DFT results

Within DFT-r2SCAN, a Zn atom (bonded to 6 O; to 4 O without the defect; 3.99 Å from the defect) at an O vacancy (charge +2; the missing O was bonded to 3 Ga; nearest metals Ga at 1.7 Å, Ga at 1.9 Å, Zn at 3.1 Å, Zn at 3.3 Å and Ga at 3.4 Å) in amorphous In-Ga-Zn oxide (In:Ga:Zn = 1:3:2) (remark: such values missed their lab check; a learned potential made the glass; includes a lasting rearrangement of the glass) is found to have a ⁶⁷Zn quadrupolar coupling constant C_Q of 17.0 MHz and a quadrupole asymmetry parameter η of 0.51.

The reaction [C4H9O3P]H* + RuCp2 → [C4H9O3P]Ru(C5H5)* + CpH (RuCp2 = bis(cyclopentadienyl)ruthenium) at a full inhibitor layer of butylphosphonic acid (bound by BuPO3H2 + OH* → PC4H10O3* + H2O; 3.4 per nm²), less one molecule per cell, on a-SiO2 slab with 4.1 surface OH per nm² (supercell area of 1.45 nm²) was studied in r²SCAN+rVV10 (remark: one patch of a glass that a learned potential made; the slab has a lower form), where its partial charge of the reacting O atom at the transition state from Bader analysis equals -1.44 e, its partial charge of the reacting H atom at the transition state from Bader analysis equals 0.49 e, its partial charge of the reacting Ru atom at the transition state from Bader analysis equals 0.77 e and its partial charge of the reacting C atom at the transition state from Bader analysis equals -0.18 e.